First-principles data

At the LAK on r²SCAN+rVV10 geometries level, 2H-WSe2 (P63/mmc) with Br on 6.25% of the Se sites (2.0×10²¹ cm⁻³) (bulk layered crystal, periodic array of neutral dopants, at the undoped r2SCAN+rVV10 lattice, no spin-orbit coupling) (remark: not checked against measurements) shows a number of delocalised electrons contributed per dopant of 1.
At the TASK on r²SCAN geometries level, β-Ga₂O₃:I (C2/m) with [I] = 3.2×10²¹ cm⁻³ (5.56% of the O sites) (neutral-dopant supercell, site adjacent to 3 Ga atoms (1 on tetrahedral sites), cell held at the pristine r2SCAN lattice, spin-orbit coupling omitted) (remark: not checked against measurements) shows a number of delocalised electrons contributed per dopant of 1.
According to LAK on r²SCAN geometries, cubic BN (F-43m) with Si on 6.25% of the B sites (5.3×10²¹ cm⁻³) (periodic array of neutral dopants, at the undoped r2SCAN lattice, no spin-orbit coupling) (remark: not checked against measurements) has a number of delocalised electrons contributed per dopant of 1.
According to HSE06 on r²SCAN geometries, GaP (F-43m) with Sn on 6.25% of the Ga sites (1.5×10²¹ cm⁻³) (periodic array of neutral dopants, at the undoped r2SCAN lattice, no spin-orbit coupling) (remark: not checked against measurements) has a number of delocalised electrons contributed per dopant of 1 and a calculated band gap Eg of the undoped host of 2.263 eV.
At the r2SCAN meta-GGA level, CdSe:In (wurtzite, P6₃mc) with In replacing 2.78% of the Cd atoms (4.9×10²⁰ cm⁻³) (ordered neutral dopants, r2SCAN+rVV10 lattice parameters of the pristine host, spin-orbit coupling neglected) (remark: not checked against measurements) shows a number of delocalised electrons contributed per dopant of 1.
According to LAK on r²SCAN geometries, InAs (F-43m) with Hf replacing 3.12% of the In atoms (5.6×10²⁰ cm⁻³) (ordered neutral dopants, r2SCAN+rVV10 lattice parameters of the pristine host, spin-orbit coupling neglected) (remark: not checked against measurements; one dopant per cell can't show mixed charge states; dopant states pin the Fermi level, so the carrier count is an estimate) has a number of delocalised electrons contributed per dopant of 0.27.
At the r2SCAN meta-GGA level, S-substituted GaSb (F-43m, Sb-site dopant fraction 6.25%, dopant concentration 1.1×10²¹ cm⁻³) (ordered neutral dopants, r2SCAN+rVV10 lattice parameters of the pristine host, spin-orbit coupling neglected) (remark: not checked against measurements) shows a number of delocalised electrons contributed per dopant of 1.
According to TASK on r²SCAN geometries, MgZnO2 (Pmc21) with Ce on 3.12% of the Zn sites (6.6×10²⁰ cm⁻³) (ordered alloy, periodic array of neutral dopants, at the undoped r2SCAN lattice, no spin-orbit coupling) (remark: not checked against measurements; one dopant per cell can't show mixed charge states) has a number of delocalised electrons contributed per dopant of 1.